DFT results

We ran r2SCAN+rVV10 on CsAuPSeS2 [C2/m] and found that its mean Bader charge on cesium atoms is 0.82 e, its mean Bader charge on gold atoms is 0.10 e, its mean Bader charge on phosphorus atoms is 0.85 e, its mean Bader charge on selenium atoms is -0.51 e and its mean Bader charge on sulfur atoms is -0.63 e.

When C5H10CuO6 [P21] is calculated with r2SCAN+rVV10, the mean Bader charge on copper atoms is 1.27 e, the mean Bader charge on hydrogen atoms is 0.27 e, the mean Bader charge on carbon atoms is 0.68 e and the mean Bader charge on oxygen atoms is -1.22 e.